hydroxylated monoclinic HfO2(001), with 7.6 bridging OH per nm², after replacing 7.6 OH per nm² by F, reaction OH(surface) + HF(g) → F(surface) + H2O(g), 1.05 nm² cell; HSE06//r2SCAN+rVV10 (remark: not checked against measurements); coverage-averaged reaction energy, 0 → this coverage -0.40 eV; mean ΔE<sub>rxn</sub> from 5.7 nm⁻² up to this coverage -0.39 eV
germanium (100) surface, initially bare with p(2×2) buckled dimers, with 6.3 × 10¹⁴ Cl atoms/cm² adsorbed, reaction HCl(g) → Cl(surface) + 1/2 H2(g), 1.28 nm² cell; rev-vdW-DF2//r2SCAN+rVV10 (remark: r2SCAN+rVV10 missed its lab check on metals); coverage-averaged reaction energy, 0 → this coverage -1.10 eV
ruthenium (0001) surface, bare before adsorption, with 11.9 × 10¹⁴ S atoms/cm² adsorbed, reaction 1/2 S2(g) → S(surface), 0.76 nm² cell; r2SCAN+rVV10 (remark: this method missed its lab check; a rebuilt layer, which a real surface needn't reach); coverage-averaged reaction energy, 0 → this coverage -2.46 eV; mean ΔE<sub>rxn</sub> from 7.9 nm⁻² up to this coverage -1.02 eV
clean GaN(10-10) surface after uptake of 2.0 F atoms/nm², reaction HF(g) → F(surface) + 1/2 H2(g), 0.99 nm² cell; rev-vdW-DF2//r2SCAN+rVV10 (remark: not checked against measurements); coverage-averaged reaction energy, 0 → this coverage 0.03 eV
clean monoclinic ZrO<sub>2</sub>(-111) surface after O-to-S exchange at 1.5 sites per nm², reaction O(surface) + H2S(g) → S(surface) + H2O(g), 1.33 nm² cell; RPBE//r2SCAN+rVV10 (remark: not checked against measurements); coverage-averaged reaction energy, 0 → this coverage -0.22 eV; mean ΔE<sub>rxn</sub> from 0.8 nm⁻² up to this coverage -0.16 eV
single-layer MoS<sub>2</sub> after substitution of 5.7 S/nm² by F, reaction S(surface) + HF(g) + 1/2 H2(g) → F(surface) + H2S(g), 1.40 nm² cell; HSE06//r2SCAN+rVV10 (remark: not checked against measurements; a rebuilt layer, which a real surface needn't reach); coverage-averaged reaction energy, 0 → this coverage 1.67 eV; mean ΔE<sub>rxn</sub> from 2.9 nm⁻² up to this coverage 1.21 eV
clean TiN(100) surface after uptake of 16.8 H atoms/nm², reaction H(g) → H(surface), 0.71 nm² cell; r2SCAN+rVV10 (remark: not checked against measurements; a rebuilt layer, which a real surface needn't reach); coverage-averaged reaction energy, 0 → this coverage -2.33 eV
hydroxylated α-Al<sub>2</sub>O<sub>3</sub>(0001) with 15.3 bridging OH/nm², after substitution of 15.3 OH/nm² by Cl, reaction OH(surface) + HCl(g) → Cl(surface) + H2O(g), 1.37 nm² cell; r2SCAN+rVV10 (remark: not checked against measurements; a rebuilt layer, which a real surface needn't reach); coverage-averaged reaction energy, 0 → this coverage 0.61 eV; mean ΔE<sub>rxn</sub> from 10.2 nm⁻² up to this coverage 0.94 eV
rearranged form of bare C54-TiSi2(001), after adsorbing 11.5 H per nm², reaction 1/2 H2(g) → H(surface), 1.57 nm² cell; RPBE//r2SCAN+rVV10 (remark: not checked against measurements; a rebuilt layer, which a real surface needn't reach); coverage-averaged reaction energy, 0 → this coverage -0.01 eV; mean ΔE<sub>rxn</sub> from 7.7 nm⁻² up to this coverage 0.05 eV
initially bare Si(100), with buckled dimers (p(2×2)), after adsorbing 1.7 F per nm², reaction 1/2 F2(g) → F(surface), 1.18 nm² cell; RPBE//r2SCAN+rVV10 (remark: r2SCAN+rVV10 missed its lab check on metals); coverage-averaged reaction energy, 0 → this coverage -4.37 eV
clean GaAs(110) surface after uptake of 17.7 Cl atoms/nm², reaction HCl(g) → Cl(surface) + 1/2 H2(g), 1.35 nm² cell; HSE06//r2SCAN+rVV10 (remark: r2SCAN+rVV10 missed its lab check on metals; a rebuilt layer, which a real surface needn't reach); coverage-averaged reaction energy, 0 → this coverage -0.29 eV
Cl-substituted hydroxylated hexagonal La<sub>2</sub>O<sub>3</sub>(0001) (rearranged OH termination, 2.5 OH replaced per nm²), reaction OH(surface) + HCl(g) → Cl(surface) + H2O(g), 1.20 nm² cell; RPBE//r2SCAN+rVV10 (remark: not checked against measurements); coverage-averaged reaction energy, 0 → this coverage -0.86 eV; mean ΔE<sub>rxn</sub> from 0.8 nm⁻² up to this coverage -0.77 eV
initially bare Al(110), after adsorbing 4.4 N per nm², reaction NH3(g) → N(surface) + 3/2 H2(g), 0.90 nm² cell; RPBE//r2SCAN+rVV10 (remark: r2SCAN+rVV10 missed its lab check; a rebuilt layer, which a real surface needn't reach); coverage-averaged reaction energy, 0 → this coverage -0.24 eV
initially bare W(110), after adsorbing 3.5 F per nm², reaction HF(g) → F(surface) + 1/2 H2(g), 0.85 nm² cell; RPBE//r2SCAN+rVV10 (remark: r2SCAN+rVV10 missed its lab check); coverage-averaged reaction energy, 0 → this coverage -0.84 eV
clean NiAl(110) surface after uptake of 4.3 S atoms/nm², reaction S(g) → S(surface), 0.92 nm² cell; RPBE//r2SCAN+rVV10 (remark: r2SCAN+rVV10 missed its lab check); coverage-averaged reaction energy, 0 → this coverage -4.29 eV
copper (100) surface, bare before adsorption, with 7.9 × 10¹⁴ I atoms/cm² adsorbed, reaction 1/2 I2(g) → I(surface), 1.01 nm² cell; r2SCAN+rVV10 (remark: this method missed its lab check; a rebuilt layer, which a real surface needn't reach); coverage-averaged reaction energy, 0 → this coverage -1.72 eV; mean ΔE<sub>rxn</sub> from 3.9 nm⁻² up to this coverage -1.13 eV
initially clean w-ZnO(10-10) after exchanging 6.0 O per nm² for 2 F each, reaction O(surface) + 2 HF(g) → 2 F(surface) + H2O(g), 1.34 nm² cell; rev-vdW-DF2//r2SCAN+rVV10 (remark: not checked against measurements); coverage-averaged reaction energy, 0 → this coverage -1.50 eV; mean ΔE<sub>rxn</sub> from 4.5 nm⁻² up to this coverage -1.98 eV
initially bare Mo(110), after adsorbing 14.3 S per nm², reaction S(g) → S(surface), 0.84 nm² cell; rev-vdW-DF2//r2SCAN+rVV10 (remark: r2SCAN+rVV10 missed its lab check; a rebuilt layer, which a real surface needn't reach); coverage-averaged reaction energy, 0 → this coverage -5.06 eV
nickel (111) surface, bare before adsorption, with 1.6 × 10¹⁴ S atoms/cm² adsorbed, reaction 1/2 S2(g) → S(surface), 0.62 nm² cell; r2SCAN+rVV10 (remark: this method missed its lab check; its electronic state is in doubt); coverage-averaged reaction energy, 0 → this coverage -2.85 eV
rearranged form of bare β-Si3N4(0001), after replacing 2 N by 3 O at 2.7 places per nm², reaction 2 N(surface) + 3/2 O2(g) → 3 O(surface) + N2(g), 1.50 nm² cell; RPBE//r2SCAN+rVV10 (remark: not checked against measurements; a rebuilt layer, which a real surface needn't reach; its edge-sharing tetrahedra may be unusually reactive); coverage-averaged reaction energy, 0 → this coverage -10.21 eV
AlN(10-10), with one F on each top Al and one H on each top N, after replacing 2.2 N per nm² by 3 F each, reaction N(surface) + 3/2 F2(g) → 3 F(surface) + 1/2 N2(g), 0.93 nm² cell; r2SCAN+rVV10 (remark: not checked against measurements; a rebuilt layer, which a real surface needn't reach); coverage-averaged reaction energy, 0 → this coverage -10.08 eV
rutile TiO<sub>2</sub> with 1.7 substitutions per nm² (2 F for one O) on its originally clean (110) facet, reaction O(surface) + 2 HF(g) → 2 F(surface) + H2O(g), 1.15 nm² cell; HSE06//r2SCAN+rVV10 (remark: not checked against measurements; a rebuilt layer, which a real surface needn't reach; sensitive to the slab's thickness); coverage-averaged reaction energy, 0 → this coverage -1.74 eV; mean ΔE<sub>rxn</sub> from 0.9 nm⁻² up to this coverage -1.66 eV
α-cristobalite SiO<sub>2</sub>(101) precovered with 4.9 F/nm², with 0.6 O/nm² each then replaced by 2 F, reaction O(surface) + 2 HF(g) → 2 F(surface) + H2O(g), 1.63 nm² cell; rev-vdW-DF2//r2SCAN+rVV10 (remark: not checked against measurements); coverage-averaged reaction energy, 0 → this coverage -0.71 eV
initially clean bixbyite Y<sub>2</sub>O<sub>3</sub>(111) with 6.2 O atoms per nm² each replaced by 2 Cl, reaction O(surface) + Cl2(g) → 2 Cl(surface) + 1/2 O2(g), 1.94 nm² cell; rev-vdW-DF2//r2SCAN+rVV10 (remark: not checked against measurements; a rebuilt layer, which a real surface needn't reach); coverage-averaged reaction energy, 0 → this coverage -1.29 eV
F-covered diamond(100) at 11.9 F atoms/nm², starting from the clean (2×1) symmetric-dimer surface, reaction HF(g) → F(surface) + 1/2 H2(g), 1.01 nm² cell; HSE06//r2SCAN+rVV10 (remark: r2SCAN+rVV10 missed its lab check on metals; r2SCAN+rVV10's magnetism here may be an artefact); coverage-averaged reaction energy, 0 → this coverage -0.88 eV
initially bare bixbyite In2O3(111), after adsorbing 13.5 H per nm², reaction 1/2 H2(g) → H(surface), 1.78 nm² cell; RPBE//r2SCAN+rVV10 (remark: not checked against measurements; a rebuilt layer, which a real surface needn't reach; electrons probably enter the slab's conduction band, so it's sensitive to the cell and method); coverage-averaged reaction energy, 0 → this coverage -0.07 eV; mean ΔE<sub>rxn</sub> from 10.1 nm⁻² up to this coverage 0.55 eV
Si0.5Ge0.5(100), with OH on each dimer's Si and H on its Ge, on alternate sides of the row, after replacing 0.8 OH per nm² by F, reaction OH(surface) + HF(g) → F(surface) + H2O(g), 1.23 nm² cell; RPBE//r2SCAN+rVV10 (remark: r2SCAN+rVV10 missed its lab check on metals; one random arrangement of the alloy); coverage-averaged reaction energy, 0 → this coverage -0.44 eV
platinum (111) surface, bare before adsorption, with 7.5 × 10¹⁴ Cl atoms/cm² adsorbed, reaction Cl(g) → Cl(surface), 0.80 nm² cell; RPBE//r2SCAN+rVV10 (remark: r2SCAN+rVV10 missed its lab check; r2SCAN+rVV10's magnetism here may be an artefact); coverage-averaged reaction energy, 0 → this coverage -2.03 eV
initially bare (100)-oriented MgO after a surface uptake of 0.7 × 10¹⁴ HCl/cm², reaction HCl(g) → HCl(surface, split or whole), 1.41 nm² cell; HSE06//r2SCAN+rVV10 (remark: not checked against measurements); coverage-averaged reaction energy, 0 → this coverage -1.18 eV
(010)-oriented β-Ga<sub>2</sub>O<sub>3</sub> with a hydroxylated surface (5.8 terminal and 5.8 bridging OH/nm² before exchange) on which bromine has displaced 0.7 OH/nm², reaction OH(surface) + 1/2 Br2(g) → Br(surface) + 1/2 O2(g) + 1/2 H2(g), 1.37 nm² cell; HSE06//r2SCAN+rVV10 (remark: not checked against measurements); coverage-averaged reaction energy, 0 → this coverage 1.39 eV